Computed values

With HSE06 ΔSCF on r2SCAN geometries, we obtain for a Ga atom (neighbours O at 1.80, 1.83, 1.86 and 1.87 Å; nearest metal Zn at 2.92 Å; 2.41 Å from the defect) at interstitial H (charge +1; as a hydroxyl; nearest metals Ga at 2.4 Å, In at 2.7 Å, Ga at 2.8 Å, Zn at 2.9 Å and Ga at 2.9 Å) in amorphous InGaZnO4 of low density (5.53 g/cm³) (remark: not checked against measurements; a learned potential made the glass; without the cell's charged background, about 0.2 eV higher per unit of positive charge) a Ga 2p core-level shift (CLS) from the mean Ga binding energy in the pristine film of 0.32 eV.